| crystal | symmetry | case | method | remark | result |
|---|---|---|---|---|---|
| monoclinic hafnium dioxide | P2₁/c, #14 | Mg–vacancy complex (Mg_Hf–V_O), on the O site with 3 Hf neighbours at a mean 2.08 Å, net spin 0 μB at charge +2 and 1 μB at charge +1 | r²SCAN | one charge is never the lowest (negative U); this method missed its lab check | (2+/+) double donor level above the valence band 0.18 eV; (2+/+) double donor level below the conduction band 4.41 eV |
| AlN | P63mc | ordered alloy with Bi on 1 of 8 N sites, wurtzite structure, neutral Al8N7Bi cell of symmetry P3m1, in tension along [0001], other stresses relaxed | r²SCAN | - | lateral strain in the [21̄1̄0] direction at 1% elongation -0.2 %; lateral strain in the [21̄1̄0] direction at 2.5% elongation -0.5 %; lateral strain in the [21̄1̄0] direction at 5% elongation -0.9 %; lateral strain in the [21̄1̄0] direction at 7.5% elongation -1.2 %; lateral strain in the [21̄1̄0] direction at 8.8% elongation -1.4 %; lateral strain in the [21̄1̄0] direction at 9.4% elongation -1.5 % |
| p(2×2)-reconstructed Si(100) slab (initially adsorbate-free, tilted dimers) with Br added at a surface density of 5.1 nm⁻² | - | recoil ejection of SiBr from the surface, kick along the outward normal to the group SiBr as a whole, which has 3 Si-Si bonds to the surface and whose Si lies 2.10 Å below the highest atom, 1.18 nm² cell at 0 K, one trajectory after a recoil of 17.2 eV | r2SCAN molecular dynamics | - | potential energy gain after 77.57 fs 8.02 eV; potential energy gain after 90.94 fs 8.32 eV; potential energy gain after 102.69 fs 8.10 eV |
| amorphous Ga-Zn-O with Ga:Zn = 5:1 | - | Zn atom (bonded to 4 O; 2.52 Å from the defect) at interstitial H (charge -1; as a hydroxyl; nearest metals Ga at 2.5 Å, Zn at 2.5 Å, Ga at 2.6 Å, Ga at 2.7 Å and Ga at 2.9 Å) | r²SCAN | such values missed their lab check; a learned potential made the glass; metals trap two of the electrons | ⁶⁷Zn quadrupole coupling constant (C_Q) 19.0 MHz; quadrupolar asymmetry parameter η_Q 0.82 |